Crystal  Symmetry  Functional  Average electron effective mass [m0]
Y2WN4  Fddd  DFT (PBEsol)  0.34